Q: What does r²SCAN give for a (001) slab of Ta7Ni18Pd3 (Pmmn) (no spin)?
A: The surface formation energy is 2.08 J m⁻².

Q: What does a hydrogen-like model (on r²SCAN+rVV10's band mass) give for the S_As defect in GaAlSbAs (R3m) (remark: a hydrogen-like estimate)?
A: The min(ET − EV, EC − ET) for the deepest defect level in HSE06 is 0.01 eV and the ionisation energy of the S donor (E_CBM − ED) from HSE06 is 0.01 eV.

Task: estimate the r²SCAN result for Li3CuMgBeAl4Se2S8 (P1).
Answer: Young's modulus E 70 GPa

Q: What does G₀W₀@r²SCAN (with r²SCAN's spin-orbit coupling added) give for AgIn3Te2Se3 (P1)?
A: The calculated smallest direct gap from G0W0 with spin-orbit coupling is 1.20 eV and the calculated G₀W₀+SOC gap difference Eg(direct) − Eg(fundamental) is 0.00 eV.

Task: estimate the r²SCAN result for Li8Sr3Ca3Si4N12 (P1).
Answer: net magnetization 0.00 μB/atom

Q: What does r²SCAN give for the (103) surface of RbNbTeO6 (Imma) (remark: may be polar)?
A: The surface formation energy is 1.13 J m⁻².

Task: estimate the HSE result for BaTe3O9 (P2_1/m).
Answer: net magnetization 0.00 μB/atom

Q: What does a calculation of effective masses (r²SCAN on HSE06's structure, without spin-orbit coupling) give for Al2(CN2)3 (R-3c)?
A: The m*_DOS,e is 0.99 mₑ, the hole DOS mass is 5.75 mₑ, the ⟨mh*⟩ is 1.79 mₑ, the smallest vertical gap to the next band up among states near the conduction band edge is 1.17 eV, the electron effective mass in the lightest direction is 0.67 mₑ and the electron effective mass in the heaviest direction is 1.26 mₑ.

Q: What does r²SCAN give for a (001) slab of Hf9Si8N16 (C2/m)?
A: The adsorption energy of intact H2O (r²SCAN) is -0.17 eV.

Task: estimate the r²SCAN result for BaAg2SiS4 (I-42m).
Answer: electronic part of the relative permittivity at the r²SCAN level 5.66

Task: estimate the r²SCAN+rVV10 result for a (211) slab of MgCoGa4 (Pmma) (no spin).
Answer: work function Φ 4.33 eV

Task: estimate the r²SCAN+rVV10 result for Li3GeTeSe2 (P2_1/c).
Answer: heat of formation -0.92 eV atom⁻¹

Q: What does r²SCAN+rVV10 give for CsErS2 (P6_3/mmc)?
A: The shear modulus G is 30 GPa and the Young's modulus E is 74 GPa.

Q: What does r²SCAN+U+rVV10 give for CsMoTcO7 (Pma2)?
A: The net magnetization is 0.00 μB/atom.

Task: estimate the r²SCAN result for a neutral O vacancy in cristobalite-type BAsO4 (I-4).
Answer: vacancy-induced change in total magnetic moment 0.00 μB

Q: What does r²SCAN give for BaZr4Tc3Bi (P4/nmm)?
A: The bulk modulus B0 is 62 GPa.